DFT results

WMo7N8 [P2/m] (under uniaxial strain of +3% in the [100] direction, other dimensions fixed) was studied in MACE-MPA-0 (machine-learned potential), where its E(ε) − E(0) equals 17.48 meV atom⁻¹ and its σ (uniaxial, tension positive) equals 17.92 GPa. Within SevenNet-l3i5+D3(BJ) (machine-learned potential), InGaO3 [R-3] (+2% biaxial strain in (0001), no Poisson relaxation) is found to have an E(ε) − E(0) of 12.44 meV atom⁻¹ and a ⟨σ∥⟩ (tension positive) of 8.352 GPa.